Computed values

r2SCAN-D4//PBE0-D3(BJ) gives the gas-phase reaction La(OiPr)3 + H2O → La(OH)(OiPr)2 + iPrOH (remark: not checked against measurements) a 298 K reaction enthalpy of 9.4 kJ mol⁻¹.